First-principles data

| crystal | system | method | remark | quadrupole coupling C_Q of ¹⁷O [MHz] |
|---|---|---|---|---|
| a-InGaZnO<sub>4</sub> | O atom (bonded to 2 In and 1 Ga; 3.07 Å from the defect) at an O vacancy (charge 0; the missing O was bonded to 1 In, 1 Ga and 1 Zn; nearest metals In at 1.6 Å, Ga at 1.7 Å, Zn at 2.2 Å, Zn at 3.0 Å and Ga at 3.6 Å) | LAK on r2SCAN geometries | such values missed their lab check; a learned potential made the glass | 4.51 |